DFT results

Within HSE06 ΔSCF on r²SCAN+rVV10 geometries, a Hf atom (in C9H17HfN2; bonded to 2 N and 5 C, and to 3 O of the surface) of the adsorbed product of the step HfCp(NMe2)3 → Hf(C5H5)(NMe2)2* + NMe2* on bare monoclinic HfO2(-111) (coverage 0.76 per nm²) (remark: not checked against measurements; the product may have lower forms; less sure for a transition metal in a compound) is found to have a core-level Hf 4f7/2 binding-energy shift (relative to Hf bonded to 3 N and 5 C in gaseous HfCp(NMe2)3) of 1.22 eV.